First-principles data

formula, method, remark, result
amorphous Al56Lu33Si11 oxynitride with 50% N, r2SCAN+rVV10, a learned potential made the glass; this method failed its lab check; its conductivities tend to be low, Allen–Feldman thermal conductivity κ_AF at T = 600 K 1.00 W/(m K)
melt-quenched amorphous Ge0.29Sb0.19Te0.23Se0.29, r2SCAN+rVV10, a learned potential made the glass; this method failed its lab check; its conductivities tend to be low, Allen–Feldman thermal conductivity κ_AF at T = 600 K 0.159 W/(m K)
amorphous Sn45Si29Ga26 oxide, r2SCAN+rVV10, a learned potential made the glass; this method failed its lab check; its conductivities tend to be low, Allen–Feldman thermal conductivity κ_AF at T = 600 K 0.738 W/(m K)
amorphous Al65Si35 oxynitride with 37% N, r2SCAN+rVV10, a learned potential made the glass; this method failed its lab check; its conductivities tend to be low, Allen–Feldman thermal conductivity κ_AF at T = 600 K 1.69 W/(m K)
melt-quenched amorphous Ag0.18Te0.82, r2SCAN+rVV10, a learned potential made the glass; this method failed its lab check; its conductivities tend to be low, Allen–Feldman thermal conductivity κ_AF at T = 600 K 0.176 W/(m K)
amorphous Sn67Ge18Zn9Al6 oxide, r2SCAN+rVV10, a learned potential made the glass; this method failed its lab check; its conductivities tend to be low, Allen–Feldman thermal conductivity κ_AF at T = 100 K 0.417 W/(m K); Allen–Feldman thermal conductivity κ_AF at T = 150 K 0.563 W/(m K); Allen–Feldman thermal conductivity κ_AF at T = 200 K 0.665 W/(m K); Allen–Feldman thermal conductivity κ_AF at T = 250 K 0.738 W/(m K); Allen–Feldman thermal conductivity κ_AF at T = 400 K 0.852 W/(m K); Allen–Feldman thermal conductivity κ_AF at T = 500 K 0.887 W/(m K)
melt-quenched amorphous Ta0.5Zr0.3La0.2O2.15, r2SCAN+rVV10, a learned potential made the glass; this method failed its lab check; its conductivities tend to be low, Allen–Feldman thermal conductivity κ_AF at T = 100 K 0.385 W/(m K); Allen–Feldman thermal conductivity κ_AF at T = 150 K 0.526 W/(m K); Allen–Feldman thermal conductivity κ_AF at T = 200 K 0.630 W/(m K); Allen–Feldman thermal conductivity κ_AF at T = 250 K 0.705 W/(m K); Allen–Feldman thermal conductivity κ_AF at T = 400 K 0.826 W/(m K); Allen–Feldman thermal conductivity κ_AF at T = 500 K 0.864 W/(m K)
melt-quenched amorphous Sb0.27Se0.73, r2SCAN+rVV10, a learned potential made the glass; this method failed its lab check; its conductivities tend to be low, Allen–Feldman thermal conductivity κ_AF at T = 600 K 0.155 W/(m K)
amorphous Al65Pb25Si10 oxide, r2SCAN+rVV10, a learned potential made the glass; this method failed its lab check; its conductivities tend to be low, Allen–Feldman thermal conductivity κ_AF at T = 100 K 0.340 W/(m K); Allen–Feldman thermal conductivity κ_AF at T = 150 K 0.503 W/(m K); Allen–Feldman thermal conductivity κ_AF at T = 200 K 0.623 W/(m K); Allen–Feldman thermal conductivity κ_AF at T = 250 K 0.710 W/(m K); Allen–Feldman thermal conductivity κ_AF at T = 400 K 0.854 W/(m K); Allen–Feldman thermal conductivity κ_AF at T = 500 K 0.900 W/(m K)
melt-quenched amorphous Sn0.65Zn0.25Ga0.1O1.7, r2SCAN+rVV10, a learned potential made the glass; this method failed its lab check; its conductivities tend to be low, Allen–Feldman thermal conductivity κ_AF at T = 100 K 0.444 W/(m K); Allen–Feldman thermal conductivity κ_AF at T = 150 K 0.595 W/(m K); Allen–Feldman thermal conductivity κ_AF at T = 200 K 0.700 W/(m K); Allen–Feldman thermal conductivity κ_AF at T = 250 K 0.773 W/(m K); Allen–Feldman thermal conductivity κ_AF at T = 400 K 0.888 W/(m K); Allen–Feldman thermal conductivity κ_AF at T = 500 K 0.923 W/(m K)
melt-quenched amorphous Ga0.7Ge0.3O1.65, r2SCAN+rVV10, a learned potential made the glass; this method failed its lab check; its conductivities tend to be low, Allen–Feldman thermal conductivity κ_AF at T = 100 K 0.430 W/(m K); Allen–Feldman thermal conductivity κ_AF at T = 150 K 0.575 W/(m K); Allen–Feldman thermal conductivity κ_AF at T = 200 K 0.671 W/(m K); Allen–Feldman thermal conductivity κ_AF at T = 250 K 0.738 W/(m K); Allen–Feldman thermal conductivity κ_AF at T = 400 K 0.845 W/(m K); Allen–Feldman thermal conductivity κ_AF at T = 500 K 0.878 W/(m K)
melt-quenched amorphous In0.69Sn0.19W0.07Mg0.05O1.68, r2SCAN+rVV10, a learned potential made the glass; this method failed its lab check; its conductivities tend to be low, Allen–Feldman thermal conductivity κ_AF at T = 600 K 0.830 W/(m K)
melt-quenched amorphous Ge0.27Si0.42Te0.05Se0.26, r2SCAN+rVV10, a learned potential made the glass; this method failed its lab check; its conductivities tend to be low, Allen–Feldman thermal conductivity κ_AF at T = 600 K 0.254 W/(m K)
melt-quenched amorphous Si0.81Al0.19O1.91, r2SCAN+rVV10, a learned potential made the glass; this method failed its lab check; its conductivities tend to be low, Allen–Feldman thermal conductivity κ_AF at T = 600 K 1.14 W/(m K)
melt-quenched amorphous Sb0.38Te0.24Se0.14S0.24, r2SCAN+rVV10, a learned potential made the glass; this method failed its lab check; its conductivities tend to be low, Allen–Feldman thermal conductivity κ_AF at T = 100 K 0.155 W/(m K); Allen–Feldman thermal conductivity κ_AF at T = 150 K 0.165 W/(m K); Allen–Feldman thermal conductivity κ_AF at T = 200 K 0.169 W/(m K); Allen–Feldman thermal conductivity κ_AF at T = 250 K 0.171 W/(m K); Allen–Feldman thermal conductivity κ_AF at T = 400 K 0.174 W/(m K); Allen–Feldman thermal conductivity κ_AF at T = 500 K 0.174 W/(m K)
melt-quenched amorphous Hf0.92Si0.08O2, r2SCAN+rVV10, a learned potential made the glass; this method failed its lab check; its conductivities tend to be low, Allen–Feldman thermal conductivity κ_AF at T = 600 K 0.943 W/(m K)
amorphous Sb28Se52Te20, r2SCAN+rVV10, a learned potential made the glass; this method failed its lab check; its conductivities tend to be low, Allen–Feldman thermal conductivity κ_AF at T = 600 K 0.170 W/(m K)
melt-quenched amorphous Ge0.36P0.07Se0.51S0.06, r2SCAN+rVV10, a learned potential made the glass; this method failed its lab check; its conductivities tend to be low, Allen–Feldman thermal conductivity κ_AF at T = 100 K 0.151 W/(m K); Allen–Feldman thermal conductivity κ_AF at T = 150 K 0.163 W/(m K); Allen–Feldman thermal conductivity κ_AF at T = 200 K 0.168 W/(m K); Allen–Feldman thermal conductivity κ_AF at T = 250 K 0.170 W/(m K); Allen–Feldman thermal conductivity κ_AF at T = 400 K 0.173 W/(m K); Allen–Feldman thermal conductivity κ_AF at T = 500 K 0.174 W/(m K)
amorphous C85B10Si5 at 3.046 g/cm³, r2SCAN+rVV10, a learned potential made the glass; this method failed its lab check; its conductivities tend to be low, Allen–Feldman thermal conductivity κ_AF at T = 100 K 0.446 W/(m K); Allen–Feldman thermal conductivity κ_AF at T = 150 K 0.851 W/(m K); Allen–Feldman thermal conductivity κ_AF at T = 200 K 1.26 W/(m K); Allen–Feldman thermal conductivity κ_AF at T = 250 K 1.64 W/(m K); Allen–Feldman thermal conductivity κ_AF at T = 400 K 2.42 W/(m K); Allen–Feldman thermal conductivity κ_AF at T = 500 K 2.72 W/(m K)
"melt-quenched amorphous hafnium zirconium oxynitride (Zr/(Hf+Zr) = 0.09, N/(N+O) = 0.07)", r2SCAN+rVV10, a learned potential made the glass; this method failed its lab check; its conductivities tend to be low, Allen–Feldman thermal conductivity κ_AF at T = 600 K 1.02 W/(m K)
amorphous Sb17Ge13Te59Se11, r2SCAN+rVV10, a learned potential made the glass; this method failed its lab check; its conductivities tend to be low, Allen–Feldman thermal conductivity κ_AF at T = 600 K 0.148 W/(m K)
melt-quenched amorphous Sn0.74In0.19Si0.07O1.91, r2SCAN+rVV10, a learned potential made the glass; this method failed its lab check; its conductivities tend to be low, Allen–Feldman thermal conductivity κ_AF at T = 600 K 0.863 W/(m K)
melt-quenched amorphous B0.67Ca0.33O1.34, r2SCAN+rVV10, a learned potential made the glass; this method failed its lab check; its conductivities tend to be low, Allen–Feldman thermal conductivity κ_AF at T = 600 K 0.890 W/(m K)
melt-quenched amorphous Al0.46La0.36Hf0.18O1.59, r2SCAN+rVV10, a learned potential made the glass; this method failed its lab check; its conductivities tend to be low, Allen–Feldman thermal conductivity κ_AF at T = 100 K 0.375 W/(m K); Allen–Feldman thermal conductivity κ_AF at T = 150 K 0.527 W/(m K); Allen–Feldman thermal conductivity κ_AF at T = 200 K 0.639 W/(m K); Allen–Feldman thermal conductivity κ_AF at T = 250 K 0.719 W/(m K); Allen–Feldman thermal conductivity κ_AF at T = 400 K 0.849 W/(m K); Allen–Feldman thermal conductivity κ_AF at T = 500 K 0.890 W/(m K)
melt-quenched amorphous In0.46Ga0.37Sn0.17Ox, r2SCAN+rVV10, a learned potential made the glass; this method failed its lab check; its conductivities tend to be low, Allen–Feldman thermal conductivity κ_AF at T = 600 K 0.883 W/(m K)
"melt-quenched amorphous silicon-nitrogen-hydrogen (43 at.% Si, 29 at.% N and 28 at.% H, 2.331 g/cc)", r2SCAN+rVV10, a learned potential made the glass; this method failed its lab check; its conductivities tend to be low, Allen–Feldman thermal conductivity κ_AF at T = 600 K 0.925 W/(m K)
melt-quenched amorphous Bi0.44Ge0.05Te0.51O1.78, r2SCAN+rVV10, a learned potential made the glass; this method failed its lab check; its conductivities tend to be low, Allen–Feldman thermal conductivity κ_AF at T = 600 K 0.526 W/(m K)
melt-quenched amorphous Hf0.57Si0.35Mg0.08O1.92, r2SCAN+rVV10, a learned potential made the glass; this method failed its lab check; its conductivities tend to be low, Allen–Feldman thermal conductivity κ_AF at T = 100 K 0.326 W/(m K); Allen–Feldman thermal conductivity κ_AF at T = 150 K 0.447 W/(m K); Allen–Feldman thermal conductivity κ_AF at T = 200 K 0.537 W/(m K); Allen–Feldman thermal conductivity κ_AF at T = 250 K 0.603 W/(m K); Allen–Feldman thermal conductivity κ_AF at T = 400 K 0.717 W/(m K); Allen–Feldman thermal conductivity κ_AF at T = 500 K 0.756 W/(m K)
melt-quenched amorphous Zr0.5Te0.5O2, r2SCAN+rVV10, a learned potential made the glass; this method failed its lab check; its conductivities tend to be low, Allen–Feldman thermal conductivity κ_AF at T = 100 K 0.338 W/(m K); Allen–Feldman thermal conductivity κ_AF at T = 150 K 0.459 W/(m K); Allen–Feldman thermal conductivity κ_AF at T = 200 K 0.547 W/(m K); Allen–Feldman thermal conductivity κ_AF at T = 250 K 0.610 W/(m K); Allen–Feldman thermal conductivity κ_AF at T = 400 K 0.712 W/(m K); Allen–Feldman thermal conductivity κ_AF at T = 500 K 0.744 W/(m K)
amorphous Al56Lu33Si11 oxide, r2SCAN+rVV10, a learned potential made the glass; this method failed its lab check; its conductivities tend to be low, Allen–Feldman thermal conductivity κ_AF at T = 600 K 0.972 W/(m K)
"melt-quenched amorphous aluminum hafnium oxynitride (Hf/(Al+Hf) = 0.45, N/(N+O) = 0.42)", r2SCAN+rVV10, a learned potential made the glass; this method failed its lab check; its conductivities tend to be low, Allen–Feldman thermal conductivity κ_AF at T = 100 K 0.347 W/(m K); Allen–Feldman thermal conductivity κ_AF at T = 150 K 0.512 W/(m K); Allen–Feldman thermal conductivity κ_AF at T = 200 K 0.647 W/(m K); Allen–Feldman thermal conductivity κ_AF at T = 250 K 0.752 W/(m K); Allen–Feldman thermal conductivity κ_AF at T = 400 K 0.933 W/(m K); Allen–Feldman thermal conductivity κ_AF at T = 500 K 0.992 W/(m K)
"melt-quenched amorphous boron-carbon-hydrogen (25 at.% B, 48 at.% C and 27 at.% H, 2.007 g/cc)", r2SCAN+rVV10, a learned potential made the glass; this method failed its lab check; its conductivities tend to be low, Allen–Feldman thermal conductivity κ_AF at T = 600 K 1.78 W/(m K)